First-principles data

- Sc₆BC (P2/m): GGA-PBEsol DOS near E_F (about ±0.2 eV) 1.172 states/eV per atom
- Pb₂ZnSeTe₂ (I4/mmm): GGA-PBEsol E_form -0.3 eV atom⁻¹